Computed values

Calculations on a surface Ti atom (bonded to 8 Si, and to C of the adsorbate; level with the adsorbate-free surface's top heavy atom) beside intact adsorbed W(CO)6 on bare C54-phase TiSi₂(001) (coverage 0.64 per nm²) with PBEsol ΔSCF on r2SCAN+rVV10 geometries (remark: its lab check passed, but had no case like this; the thin slab distorts; the surface is metastable, as it has a lower form; at best metastable, as a reacted form is lower) yield a Ti 2p3/2 binding energy shift relative to the substrate peak of 0.48 eV.
With r2SCAN ΔSCF on r2SCAN+rVV10 geometries, we obtain for a surface Ti atom (bonded to 6 N; 3.6 Å below the surface's top heavy atom; one of 12 alike) of O/TiN(111) (1 ML in bulk-continuation N sites, 1/3 of the O present as OH) (remark: its lab check passed, but had no case like this; an idealized termination) a Ti 2p3/2 binding energy shift relative to the substrate peak of -0.12 eV, a Ti 2p3/2 BE shift from the substrate line (initial-state part only) of -0.13 eV and a final-state (screening) contribution to the Ti 2p3/2 binding energy shift from the substrate line of 0.01 eV.